formula, observed, method, remark, result
AgTaO3–SrHfO3 heterointerface on NdScO3(001), -, a dielectric-dependent hybrid + SOC, -, valence band offset E_v(AgTaO3) − E_v(SrHfO3) 1.02 eV; computed bandgap of AgTaO3 3.19 eV; computed bandgap of SrHfO3 6.32 eV
NaTa0.5Sb0.5O3–PbTiO3 heterointerface on CaTiO3(001), -, a dielectric-dependent hybrid + SOC, -, valence band offset E_v(NaTa0.5Sb0.5O3) − E_v(PbTiO3) -2.17 eV; computed bandgap of NaTa0.5Sb0.5O3 5.56 eV; computed bandgap of PbTiO3 2.16 eV
AgNbO3–NaTa0.25Sb0.75O3 heterointerface on GdScO3(001), -, a dielectric-dependent hybrid + SOC, -, valence band offset E_v(AgNbO3) − E_v(NaTa0.25Sb0.75O3) 1.30 eV; computed bandgap of AgNbO3 2.27 eV; computed bandgap of NaTa0.25Sb0.75O3 3.91 eV
AlGaN (Al fraction 0.1875)–In0.125Al0.8125Ga0.0625N heterointerface on Al0.1875Ga0.8125N(0001), -, HSE06 + SOC, this method failed a lab check: barrier for holes, valence band offset E_v(Al0.1875Ga0.8125N) − E_v(In0.125Al0.8125Ga0.0625N) 0.315 eV
β-(Al0.125Ga0.875)2O3–β-AlIn0.5Ga0.5O3 heterointerface on β-Ga2O3(010), -, a dielectric-dependent hybrid + SOC, this method failed a lab check: barrier for holes, valence band offset E_v(β-(Al0.125Ga0.875)2O3) − E_v(β-AlIn0.5Ga0.5O3) 0.0902 eV
CaSnO3–PbTiO3 heterointerface on GdScO3(001), -, a dielectric-dependent hybrid + SOC, -, valence band offset E_v(CaSnO3) − E_v(PbTiO3) -1.89 eV; computed bandgap of CaSnO3 4.95 eV; computed bandgap of PbTiO3 2.42 eV
GaAsP (P fraction 0.5)–ZnSSe (Se fraction 0.625) heterointerface on GaAs0.5P0.5(110), -, HSE06 + SOC, -, valence band offset E_v(GaAs0.5P0.5) − E_v(ZnS0.375Se0.625) 0.935 eV; computed bandgap of GaAs0.5P0.5 2.01 eV; computed bandgap of ZnS0.375Se0.625 2.62 eV
BiAl0.75Sc0.25O3–NaSbO3 heterointerface on SrTiO3(001), -, a dielectric-dependent hybrid + SOC, -, valence band offset E_v(BiAl0.75Sc0.25O3) − E_v(NaSbO3) 1.72 eV; computed bandgap of BiAl0.75Sc0.25O3 2.89 eV; computed bandgap of NaSbO3 3.31 eV
In0.25Al0.75As0.375P0.625–ZnSeTe (Te fraction 0.25) heterointerface on GaAs(110), -, HSE06 + SOC, -, valence band offset E_v(In0.25Al0.75As0.375P0.625) − E_v(ZnSe0.75Te0.25) -0.0705 eV; computed bandgap of In0.25Al0.75As0.375P0.625 2.01 eV; computed bandgap of ZnSe0.75Te0.25 1.95 eV
β-In0.25Ga1.75O3/β-Al1.25In0.5Ga0.25O3 on β-Al0.25In0.5Ga1.25O3(−201), -, a dielectric-dependent hybrid + SOC, this method failed a lab check: barrier for holes, valence band offset E_v(β-In0.25Ga1.75O3) − E_v(β-Al1.25In0.5Ga0.25O3) 0.170 eV
BiGaO3–NaSbO3 heterointerface on SrTiO3(001), -, a dielectric-dependent hybrid + SOC, -, valence band offset E_v(BiGaO3) − E_v(NaSbO3) 1.70 eV; computed bandgap of BiGaO3 3.19 eV; computed bandgap of NaSbO3 3.31 eV
β-Al0.5In0.25Ga1.25O3–β-AlIn0.5Ga0.5O3 heterointerface on β-Ga2O3(010), -, a dielectric-dependent hybrid + SOC, this method failed a lab check: barrier for holes, valence band offset E_v(β-Al0.5In0.25Ga1.25O3) − E_v(β-AlIn0.5Ga0.5O3) 0.160 eV
Ge–GaAsSb (Sb fraction 0.5) heterointerface on In0.1875Al0.25Ga0.5625As(110), -, HSE06 + SOC, -, valence band offset E_v(Ge) − E_v(GaAs0.5Sb0.5) 0.0795 eV; computed bandgap of Ge 0.433 eV; computed bandgap of GaAs0.5Sb0.5 0.841 eV
GaN–AlN heterointerface on Al0.125Ga0.875N(0001), "the interface of AlN with GaN (wurtzite): valence band offset = 0.6 eV (in size, nanostructure, nonpolar side facets of nanorod heterostructure, polarisation-free, cross-sectional scanning photoelectron microscopy)", HSE06 + SOC, this method failed a lab check: barrier for holes, valence band offset E_v(GaN) − E_v(AlN) 0.535 eV
CaSnO3–LaScO3 heterointerface on LaScO3(001), -, a dielectric-dependent hybrid + SOC, -, valence band offset E_v(CaSnO3) − E_v(LaScO3) -0.688 eV; computed bandgap of CaSnO3 4.53 eV; computed bandgap of LaScO3 6.17 eV
InGaN (In fraction 0.125)–AlGaN (Al fraction 0.1875) heterointerface on GaN(0001), -, HSE06 + SOC, this method failed a lab check: barrier for holes, valence band offset E_v(In0.125Ga0.875N) − E_v(Al0.1875Ga0.8125N) 0.275 eV